Calculated properties

We ran GGA-PBEsol on scandium-doped wurtzite AlN (33.3% of cation sites) ((0001) film, 0% epitaxial strain, one Al32Sc16N48 SQS supercell) (remark: not checked against measurements) and found that its unit-cell dimension a is 3.268 Å and its lattice constant c is 4.975 Å. We ran scalar-relativistic Hartree-Fock on a free pair of neutral potassium and zinc atoms (most stable electronic state found, E = 0 for the dissociated atoms) (remark: not checked against measurements) and found that its interatomic potential at 1.8 Å is 6.963 eV, its interatomic potential at 2 Å is 4.448 eV, its interatomic potential at 2.2 Å is 2.866 eV, its interatomic potential at 2.4 Å is 1.847 eV, its interatomic potential at 2.6 Å is 1.181 eV and its interatomic potential at 2.8 Å is 0.749 eV. When a Ga atom (bonded to 4 O; 3.32 Å from the defect) at interstitial H (charge +1; as a hydroxyl; nearest metals Ga at 2.4 Å, Ga at 2.4 Å, Ga at 2.7 Å, Ga at 2.8 Å and Ga at 3.0 Å) in amorphous InGaO_x (In/Ga = 1/2) is calculated with r²SCAN (remark: such values missed their lab check; a learned potential made the glass; includes a lasting rearrangement of the glass), the C_Q(⁷¹Ga) is -17.3 MHz and the asymmetry parameter of the nuclear quadrupole interaction is 0.60. We ran PBE0-D3(BJ) on the gas-phase reaction [Y(vinyl)3]2 → 2 Y(vinyl)3 (remark: not checked against measurements) and found that its 298 K dissociation enthalpy is 203.6 kJ mol⁻¹ and its entropy of reaction, ΔS_rxn (T = 298 K, P = 1 bar) is 218 J/(mol K). We ran r²SCAN on the MnP-type NiSi(010) / 4 atomic planes of hcp Ti(0001) / bcc W(110) junction (stack listed bottom to top, 3:12:13 surface unit cells, maximum strain 2.9%, twist between close-packed rows of successive crystals 13° then 0°) (remark: this method missed its lab check; an idealized interface) and found that its work of adhesion (between the lower NiSi and the Ti) is 4.04 J/m² and its W_ad (Ti/upper W) is 5.03 J m⁻². We ran PBEsol on r²SCAN geometries on Zn diffusing by the vacancy mechanism in tetragonal TiAlN2 (I41/amd, #141) (ordered compound, not a random alloy, X_N–V_N pair (X = migrating atom)) (remark: the same calculation in r2SCAN missed its lab check) and found that its extrinsic diffusion activation energy (fixed vacancy concentration) is 2.47 eV. When the AlH3* → AlH2* + H* step on the Al-terminated γ-TiAl(110) slab is calculated with r²SCAN+rVV10//rev-vdW-DF2 (remark: this method puts whole depositions too far uphill; the slab's lower magnetic state isn't used), the energy change of the surface reaction, each species adsorbed on its own is -0.47 eV. When an O atom (neighbours In at 2.08 Å (which has 6 O), In at 2.12 Å (5 O), In at 2.13 Å (5 O)) in amorphous multicomponent oxide with In, Ga and Zn cations in a mole ratio of 4:1:1 (quenched structure 3, no defects, broadening of 1 eV, energy axis shifted so the ZnO peak matches experiment) is calculated with r²SCAN with half a core hole (remark: such values missed their lab check; a learned potential made the glass), the oxygen K-edge photoabsorption onset (defined by σ reaching 0.25 Mb) is 531.17 eV, the center of gravity of the O K-edge absorption from 528 to 548 eV is 538.49 eV, the O K-edge XAS peak position (1st of 3 peaks) is 532.9 eV, the hν at the 2nd of 3 O K-edge absorption maxima is 539.3 eV and the O K-edge photoabsorption peak location (no. 3 of 3) is 545.2 eV.